A neutral H interstitial in β-Si3N4 [P63/m] (42-atom cell, Si-rich) was studied in TPSS (remark: doubtful: it includes the strain energy of another functional's geometry), where its formation energy equals 4.07 eV.
An atomically thin sheet of Cu2STe [P4mm, #99] (3 layers thick) was studied in PBE+D3(BJ), where its mean distance to the nearest neighbour equals 2.373 Å, its height between the outermost atoms equals 14.20 Å and its mean spacing of the layers equals 5.467 Å.